First-principles data

the reaction Mo(C6H6)(CO)3* → Mo(CO)3* + C6H6* on Mo(110) precovered with 9.1 NH per nm², 1.75 nm² cell by rev-vdW-DF2 (remark: this method missed its lab check on clean surfaces' barriers; counts from the reactant's rearranged layer; the top may be too high, as its layer is in a higher form than the reactant's; only an estimate, as no saddle converged) => energy of the transition state relative to the gas-phase reactant -1.66 eV